First-principles data

Crystal, Symmetry, Method, Remark, Result
WInO3, No. 2, r2SCAN+rVV10, -, total magnetic moment per atom 0.00 μB per atom
Mo2ThInN5, No. 11, r2SCAN+rVV10, -, total magnetic moment per atom 0.00 μB per atom
TiMn2Se4, No. 65, r2SCAN meta-GGA, -, total magnetic moment per atom 0.00 μB per atom
InBS3, R-3, r2SCAN+rVV10, -, calculated minimum direct energy gap 0.64 eV
AlB4O6N, F-43m, AFQMC on cohesion (with the RPA's size correction), -, AFQMC cohesive energy 6.73 eV atom⁻¹; relative correlation contribution to the cohesive energy 28 %
LiMnO2, I41/a, r2SCAN+U, -, maximal altermagnetic spin-splitting energy 0.48 eV; mean altermagnetic spin-splitting energy ⟨ΔE⟩ 0.157 eV; energy gain of the most stable altermagnetic configuration over the lowest non-altermagnetic one 3.8 meV per magnetic atom
SnHg2Sc, No. 139, r2SCAN+rVV10, -, shear modulus of elasticity 19 GPa; E 51 GPa
In2Co3P4, No. 11, r2SCAN+rVV10, the magnetic order is undecided, total magnetic moment per atom 0.13 μB per atom
NiZnCuO3, No. 14, r2SCAN+U, -, calculated VBM–CBM gap 1.38 eV
vanadium ditelluride (VTe2), No. 164, "r2SCAN with spin-orbit coupling, self-consistent", -, K (self-consistent r2SCAN+SOC) 0.37 MJ/m³; self-consistent r2SCAN magnetic anisotropy energy per magnetic atom 0.179 meV
FeAcSiH, No. 129, r2SCAN meta-GGA, -, total magnetic moment per atom 0.00 μB per atom
TaW, Fd-3m, r2SCAN meta-GGA, -, compression modulus 259 GPa